Calculated properties

We ran PET-OMat-S (machine-learned potential) on WNi₇ (space group P6̄m2) (ε_[11̄00] = -1.5%, uniaxial) and found that its strain energy is 2.081 meV/atom and its longitudinal stress in uniaxial tension (+) or compression (−) is -3.897 GPa.
When Co₂Ni (space group C2/m) is calculated with optPBE-vdW, the magnetic moment is 1.29 μB per atom.
When ordered In₀.₅Ga₀.₅Bi (space group R3m) is calculated with r2SCAN, the mean atomic volume is 35.3 Å3/atom.
We ran LDA on WFe₂Ni (space group P4/mmm) and found that its computed band gap is 0.00 eV.
We ran LDA on C₅H₁₂O₄ (space group I4̄) (under an applied pressure of 8 GPa) and found that its computed band gap is 5.14 eV.
We ran PBEsol on CoNi₃ (space group I4/mmm) (in the PtNi₃ lattice) and found that its elastic constant C13 is 93.37 GPa, its elastic constant C33 is 194.7 GPa, its elastic constant C44 is 103.9 GPa, its maximum site-projected spin moment is 1.854 μB and its Hill-averaged Poisson ratio is 0.245. As measured, unstrained CoNi3 (Fm-3m) has an ordered moment of 1.9 μB (for Co, neutron diffraction).
We ran HSE06+D3 on HfS₂Br₂ (space group C2/m) and found that its mean atomic volume is 26.7 Å3/atom.
We ran HISS on NaHSe (space group P2₁/m) and found that its mean atomic volume is 19.5 Å3/atom.
We ran PBEsol+DMFT on inverse Heusler Mn₂CoGe (space group F4̄3m) (under biaxial strain of -0.75% in the (001) plane) and found that its maximum PM-phase persistent d-shell moment is 2.766 μB and its largest instantaneous d-electron local moment is 3.092 μB.
We ran LDA on TaW₂S₂Se₄ (space group P3m1) (under an applied pressure of 2 GPa) and found that its DOS near E_F (about ±0.2 eV) is 0.308 states/eV per atom.
When IrPd (space group I4₁/amd) (in the IrNi lattice) is calculated with HSE06, the compression modulus is 600 GPa.
When La₂AuCdSi₂ (space group P6̄m2) is calculated with SevenNet-0 (machine-learned potential), the isotropic shear modulus μ (Hill approximation) is 21.50 GPa, the E_Hill is 58.76 GPa, the elastic constant C11 is 111.5 GPa, the elastic constant C12 is 73.04 GPa, the elastic constant C13 is 54.93 GPa and the elastic constant C33 is 86.21 GPa.
When MgSn₂Zn₃O₆ (space group P4mm) is calculated with HSE06 (remark: doubtful: it includes the strain energy of another functional's geometry), the formation energy from the elements is -1.37 eV/atom.
We ran PBEsol on MnGeN₂ (space group P6₃/mmc) and found that its compression modulus is 177 GPa.
We ran rev-vdW-DF2 on MnPt2Se6 (space group C2/m) (no spin) and found that its mean atomic volume is 21.3 Å3/atom.
When CrRePt₆ (space group P4/mmm) is calculated with LDA (VWN), the magnetic moment is 0.50 μB per atom.
We ran PBEsol on Ru₇Ni₃ (space group P6̄m2) and found that its computed band gap is 0.00 eV.
We ran HISS on FePt6Pd (space group Pmm2) (on the lattice of FeCo6Pd) and found that its computed band gap is 0.00 eV.
We ran AM05 on Ca₃V₂O₈ (space group C2) (remark: doubtful: it includes the strain energy of another functional's geometry) and found that its formation energy from the elements is -2.90 eV/atom. Measurements on Ca3V2O8 (R3c) find a formation enthalpy of -3782.5 kJ/mol (298 K).
We ran HSE06 on Hf₂OCl₅ (space group I4/mmm) (ε_biax = +2% in the (001) plane, all other strains zero) and found that its DOS near E_F (about ±0.2 eV) is 0.268 states/eV per atom.
We ran HSE06+D3(BJ) on VPt₂S₂Se₄ (space group P3m1) (↑↓↑↓ spin stacking of (101̄0) planes) and found that its computed band gap is 0.00 eV.
When LiBrF₆ (space group R3̄m) is calculated with SevenNet-l3i5 (machine-learned potential), the formation energy from the elements is -1.34 eV/atom.
We ran PBEsol on SrSbS₄ (space group P1̄) (under biaxial strain of -1.5% in the (001) plane) and found that its mean atomic volume is 24.2 Å3/atom.
When LuGaO₃ (space group Pm3̄m) is calculated with PBEsol, the compression modulus is 204 GPa.